Calculated properties

compound, system, method, remark, forward-barrier shift from zero-point motion with hydrogen [eV], "zero-point energy correction to the forward activation energy, with deuterium [eV]", ΔZPE‡_rev (H) [eV], zero-point energy correction to the reverse barrier for deuterium [eV], "zero-point energy of the products minus that of the reactants, with hydrogen [eV]", reaction-energy shift from zero-point motion for ²H [eV]
SiO2/Si0.75Ge0.25(110) strained to Si, "Si dangling bond (backed by three Si, a centre of the Pb family) near the interface, 0.9 Å into the Si0.75Ge0.25 from interface 1, total charge 0, reaction: Si-H + HF → Si-F + H2", DFT (r2SCAN), one path at one site in one model; only H's modes are counted; not checked against measurements, -0.128, -0.091, -0.001, -0.001, -0.127, -0.090
an O vacancy near the interface of amorphous Al2O3 on SnO(001), "6.0 Å into the amorphous Al2O3 from interface 1, total charge 0, reaction: the O vacancy + H2 → 2 H on its cations", r²SCAN+rVV10, one path at one site in one model; only H's modes are counted; not checked against measurements, 0.011, 0.008, -0.054, -0.038, 0.065, 0.046